Computed values

| formula | symmetry | method | result |
|---|---|---|---|
| Cl5FrSn2 | I4/mcm | r2SCAN+rVV10 | energy above hull 0.0 meV/atom; density 4.27 g/cm³; formation energy with spin-orbit coupling -1.519 eV/atom |
| GaGeBr | Cmcm | r2SCAN+rVV10 | gap slope with pressure 45.0 meV/GPa; calculated gap slope with log volume -1.04 eV; calculated least direct gap slope with log volume -1.04 eV; hydrostatic bulk modulus 23.0 GPa |